interstitial B at the Si-terminated NiSi2(111)/N-terminated TiN(111) coincidence interface (ground-state solute site, one solute per 0.88 nm² of interface, lattice-matched at 7:12 surface cells with a 10.9° twist, TiN strained by -2.8% and -2.8%) was studied in r2SCAN (remark: an idealized interface, with no sites tried inside the TiN), where its distance from the B solute to the nearest N atom equals 1.47 Å, its distance from the B solute to the nearest Ni atom equals 1.99 Å, its net Bader charge of the B solute equals 1.38 e and its site volume of the B solute from Voronoi tessellation equals 8.7 Å³.
cyclo[CH2CH2CH2CH2CHCH] adsorbed on Ir(100) was studied in r2SCAN+rVV10//rev-vdW-DF2 (remark: the same calculation in rev-vdW-DF2 missed its lab check), where its Ead (negative = bound) equals -2.10 eV and its formation energy referenced to gas-phase CH4 and H2 equals 3.81 eV.
Within ωB97X-D3(BJ), the vapor-phase conversion of Pt(CH2CHCH2)2 into PtH(CH2CHCH2)2Br via HBr oxidative addition (remark: the path may end in a higher isomer of the product) is found to have a q(Pt) (Hirshfeld, product) of 0.45 e.
the conversion of [Ge(H2O)4]²⁺ to dissolved [Ge(C3H2O4)(H2O)] in water with uptake of one C3H2O4²⁻ and loss of 3 H2O (ligand, in any protonation state: malonate) was studied in DLPNO-CCSD(T)/CBS//B3LYP-D4 plus ωB97M-V/SMD solvation with no outer waters (remark: the same calculation in ωB97M-V/SMD missed its lab check; the method's mean absolute error on like measurements is 9.5 log units), where its log10 of the stability constant at 25 °C equals 31.8.
An O atom (neighbours Ga at 1.85 Å (which has 4 O), Ga at 1.88 Å (3 O), Ga at 1.90 Å (5 O); 5.4 Å from the defect) at an O vacancy holding one H (charge 0; as H on metal; the missing O was bonded to 3 Ga; nearest metals Ga at 2.0 Å, Ga at 2.1 Å, Ga at 2.1 Å, Ga at 3.0 Å and Ga at 3.2 Å) in a-Ga2O3 was studied in HSE06 on r2SCAN geometries (remark: not checked against measurements; a learned potential made the glass; this form is never the stable one in HSE06), where its isotropic component of the ¹⁷O hyperfine tensor equals -44.7 MHz, its principal value of A(¹⁷O) with the smallest magnitude equals -34.3 MHz, its principal ¹⁷O hyperfine coupling constant of intermediate magnitude equals -34.6 MHz and its principal value of A(¹⁷O) with the largest magnitude equals -65.3 MHz.
Within PBEsol ΔSCF on r2SCAN+rVV10 geometries, a C atom (bonded to 2 H, O and C; one of 3 alike) of intact adsorbed (3-aminopropyl)triethoxysilane on amorphous SiO2 with a surface fluorine density of 4.1 nm⁻² (adsorbed at a surface density of 0.69 × 10¹⁴ per cm²) (remark: not checked against measurements; one small patch, and a learned potential made the glass; the surface is metastable, as it has a lower form) is found to have a core-level C 1s binding-energy shift (relative to C bonded to 2 H, O and C in gaseous APTES) of 0.56 eV.
Within r2SCAN+rVV10//rev-vdW-DF2, Ta(CH3)3Cl2 adsorbed on Si-terminated TaSi2(10-12) precovered with 6.5 CH3 per nm² (1.53 nm² cell) (remark: the same calculation in rev-vdW-DF2 missed its lab check on clean surfaces; the surface itself rearranges; it binds differently on the clean surface) is found to have a shift in adsorption energy vs. the clean surface (positive if weaker) of 0.68 eV.
Within ωB97M-V/SMD//B3LYP-D4, the second transition state in the aqueous oxidation of the Ge-Si bond of Ge(OH)3-SiH3 (a cluster model of SiGe) by H2SO5 (3 further explicit waters, etchant at 1 mol/L, its parts already together, multistep oxidation; at this point: Ge-O forms, O-O breaks and 2 H transfers) is found to have a Wiberg index of the scissile Ge–Si bond to the leaving group of 0.05, an IAO atomic charge at the Ge centre of 0.98 e, a charge of the departing Si atom in the intrinsic atomic orbital basis of 0.98 e and a Ge-O WBO (bond being formed) of 0.34.
Co at an interstitial site in monoclinic arsenic selenide was studied in DD-RSH-CAM (remark: a lower state may be missing; less sure for a partly filled d or f shell; this method missed its lab check), where its acceptor level (0/-1) above Ev equals 1.82 eV and its acceptor level (0/-1) below Ec equals 0.34 eV.
ZnTe (F-43m) with Cu on 6.25% of the Zn sites (1.1×10²¹ cm⁻³) (periodic array of neutral dopants, at the undoped r2SCAN+rVV10 lattice, no spin-orbit coupling) was studied in r2SCAN (remark: the same calculation in HSE06 missed its lab check), where its calculated bandgap shift upon doping, measured between the host-like band edges equals -0.132 eV.
The etch step (*Ge)GeF3 + *Ge-F → *Ge + *Ge + GeF4(g) (GeF4 leaving, with a neighbour's F; once the site has reacted with 2 F2) on Si0.5Ge0.5(100)-(2×1), with one F on each dimer atom (surface unit cell of 1.22 nm²) was studied in RPBE//r2SCAN+rVV10 (remark: r2SCAN+rVV10 missed its lab check on barriers; a higher saddle may lie on the way; one random arrangement of the alloy; the saddle covers only a later part of the step), where its kinetic barrier equals 0.99 eV and its effective barrier including desorption, defined as the largest rise from any state to a later state equals 0.99 eV.
Solute In atoms in cubic ZrC (zirconium monocarbide) (Fm-3m, No. 225) (chemical potentials bounded by the elemental phases or spontaneous vacancy formation, competing compounds not considered) was studied in r2SCAN (remark: not checked against measurements), where its activation energy for interstitial diffusion at equilibrium under Zr-rich conditions, referenced to the most stable site equals 6.92 eV and its activation energy for interstitial diffusion at equilibrium under C-rich conditions, referenced to the most stable site equals 7.68 eV.
one adsorbed Bi atom on an Ta(110) substrate was studied in RPBE (remark: the same calculation in r2SCAN+rVV10 missed its lab check on metal adatoms), where its adsorption energy relative to the free atom (negative = bound) equals -3.671 eV.
Within HSE06 on r2SCAN geometries, an O atom (bonded to 1 In, 1 Ga and 1 Zn at 1.81 to 2.03 Å) in amorphous InGaZnO4 (cooled at 3 K/ps) (defect-free, quenched sample 6) (remark: such values missed their lab check; a learned potential made the glass) is found to have an oxygen-17 quadrupolar coupling C_Q of 5.14 MHz.
Chlorine trapped by the silicon vacancy in orthorhombic IrSi (iridium monosilicide) (Pnma, No. 62) (Cl adjacent to 6 Ir and 2 Si) was studied in r2SCAN, where its minimum Cl-Ir distance equals 2.42 Å, its minimum Cl-Si distance equals 2.92 Å and its distance from Cl to the nearest ideal Si lattice site (vacant) equals 0.17 Å.
Within ωB97M-V/C-PCM//B3LYP-D4, hydrolytic cleavage of the indium–oxygen bond of the In2O3 model compound InCl2(H2O)-OIn(OH)2(H2O) by H3O⁺ in aqueous acid (3 extra explicit H2O, [etchant] = 1 M, hydrolysis pathway) (remark: this method missed its lab check; the metal has fewer neighbors than in many solids, so may react far more easily than its film; the metal may hold too few waters; ωB97M-V's barriers on metals are below measured ones; forms with a further bridge, which can be much lower, were left out) is found to have an effective activation Gibbs energy at 25 °C (maximum rise above the lowest preceding minimum, reactants included) of 58.4 kJ/mol and a per-bond log10 TST rate (rate in s⁻¹) for 1 M etchant at T = 25 °C of 2.6.